* WRu3 (space group Pm-3m): N12 density of states within about 0.2 eV of the Fermi level 0.917 states/eV per atom, mean Fermi velocity 4.824 10⁵ m/s
* Ba$_2$SrCd$_2$ (space group P-3m1, #164): HSE06 density of states within about 0.2 eV of the Fermi level 1.005 states/eV per atom, shear modulus (Hill average) 8.39 GPa, Young's modulus (Hill average) 21.03 GPa, elastic constant C11 26.08 GPa, elastic constant C12 10.14 GPa, elastic constant C13 8.95 GPa
* MgTaRh2 (space group I4/mmm): OFR2 density of states within about 0.2 eV of the Fermi level 0.350 states/eV per atom, mean Fermi velocity 5.543 10⁵ m/s
* GeSi7C2 (space group R3m), -1% biaxial strain in the (0001) plane: r2SCAN density of states within about 0.2 eV of the Fermi level 0.079 states/eV per atom, energy relative to the unstrained cell 2.421 meV/atom, mean in-plane stress, positive in tension -2.233 GPa
* Au2PdIn (space group I4/mmm): rMS-RPBEl density of states within about 0.2 eV of the Fermi level 0.352 states/eV per atom, mean Fermi velocity 9.806 10⁵ m/s
* LaCr$_2$Si$_2$C (space group P4/mmm, #123), uniaxial [001] strain of -0.5%: PBEsol density of states within about 0.2 eV of the Fermi level 0.702 states/eV per atom, energy relative to the unstrained cell 0.289 meV/atom, uniaxial stress, positive in tension -1.350 GPa
* HfP$_2$ (space group P4/nmm, #129): HSE06 density of states within about 0.2 eV of the Fermi level 0.291 states/eV per atom
* Hf$_2$ZrS$_4$Te$_2$ (space group P3m1, #156), P = 4 GPa: HSE06+D3(BJ) density of states within about 0.2 eV of the Fermi level 0.184 states/eV per atom
* MgLaScCd (space group F-43m, #216), uniaxial [100] strain of +1%: HSE06 density of states within about 0.2 eV of the Fermi level 0.853 states/eV per atom, mean Fermi velocity 3.104 10⁵ m/s, energy relative to the unstrained cell 0.598 meV/atom, uniaxial stress, positive in tension 0.723 GPa
* SrAg2Au2 (space group I4/mmm): LDA (VWN) density of states within about 0.2 eV of the Fermi level 0.397 states/eV per atom
* LaPt$_4$Zn (space group F-43m, #216): HSE06 density of states within about 0.2 eV of the Fermi level 0.294 states/eV per atom
* Hf$_3$SSe$_4$Te (space group P3m1, #156), under uniaxial strain of +1% in the [11-20] direction, other dimensions fixed: LDA+SOC density of states within about 0.2 eV of the Fermi level 0.190 states/eV per atom
* NbCd$_2$Ag (space group P4/mmm, #123): r2SCAN+SOC density of states within about 0.2 eV of the Fermi level 0.532 states/eV per atom, mean Fermi velocity 5.559 10⁵ m/s
* Ta$_3$Mo$_3$Sb$_2$ (space group R32, #155), lattice parameters set to V$_3$Mo$_3$Sb$_2$ values: r2SCAN+SOC density of states within about 0.2 eV of the Fermi level 0.437 states/eV per atom
* RuIrO$_4$ (space group Cmmm, #65): TPSS density of states within about 0.2 eV of the Fermi level 0.449 states/eV per atom
* SrAuIn$_2$Ge (space group I4mm, #107), uniaxial [110] strain of +0.5%: LDA density of states within about 0.2 eV of the Fermi level 0.248 states/eV per atom, energy relative to the unstrained cell 0.159 meV/atom, uniaxial stress, positive in tension 0.413 GPa
* YCo2BGe (space group I4mm): MS2 density of states within about 0.2 eV of the Fermi level 0.446 states/eV per atom
* TiAgZnGa (space group Pmmm, #47): r2SCAN density of states within about 0.2 eV of the Fermi level 0.556 states/eV per atom, mean Fermi velocity 4.381 10⁵ m/s, Drude plasma energy (mean over directions) 4.532 eV, resistivity times mean free path, ρλ (mean over directions) 12.46 10⁻¹⁶ Ω m²
* Y$_3$Zr (space group Pmm2, #25): LDA density of states within about 0.2 eV of the Fermi level 1.757 states/eV per atom, mean Fermi velocity 2.101 10⁵ m/s
* Hf$_4$CN$_3$ (space group P-3m1, #164), lattice parameters set to Nb$_4$CN$_3$ values: LDA density of states within about 0.2 eV of the Fermi level 0.276 states/eV per atom
* CrB-type YSi, under uniaxial strain of +1.6% in the [100] direction, other dimensions fixed: AM05 density of states within about 0.2 eV of the Fermi level 0.536 states/eV per atom, mean Fermi velocity 4.334 10⁵ m/s
* Y$_2$CoPtB (space group P4/mmm, #123), biaxially strained by -1.5% in the (110) plane: PBEsol density of states within about 0.2 eV of the Fermi level 0.599 states/eV per atom, energy relative to the unstrained cell 5.312 meV/atom, mean in-plane stress, positive in tension -3.327 GPa
* AuAg$_5$ (space group P-62m, #189): HISS density of states within about 0.2 eV of the Fermi level 0.228 states/eV per atom
* Hf$_3$TaCN$_3$ (space group P4/mmm, #123): r2SCAN density of states within about 0.2 eV of the Fermi level 0.301 states/eV per atom